DFT results

- SiH2Br2 (C2/c), at 6 GPa: HSE06+D3 computed band gap 5.67 eV
- RbInBiH (R3m): HSE06 computed band gap 0.42 eV
- C12H30I4N2 (C2/m): r²SCAN+D3(BJ)-ATM computed band gap 2.34 eV
- monoclinic copper tin chloride (CuSnCl3) (Pm, No. 6): PBEsol computed band gap 1.88 eV
- orthorhombic vanadium tungsten molybdenum sulfide (V2WMoS8) (Imm2, No. 44): r²SCAN+D3(BJ) computed band gap 0.00 eV
- Ir7Pt (Fmm2), +1.5% uniaxial strain along [001]: PBEsol computed band gap 0.00 eV
- triclinic C10H12N2O8S2 (P-1, No. 2), at 1 GPa: rVV10 computed band gap 3.40 eV
- tetragonal CdSc2Zr intermetallic (P4/mmm, No. 123), +1.5% biaxial strain in the (001) plane: HSE06 computed band gap 0.00 eV
- tetragonal Zr8In4GaSn3 intermetallic (I4/mmm, No. 139): PBEsol computed band gap 0.00 eV
- monoclinic SbS2 (C2/m, No. 12), +3% biaxial strain in the (001) plane, other dimensions held: GW (G₀W₀@r²SCAN) computed band gap 1.62 eV
- Mg2MnSe3 (Imm2), at 2 GPa: HSE06 computed band gap 2.87 eV
- Sc4Mn4PbSi3 (I4mm), no spin: HSE06 computed band gap 0.00 eV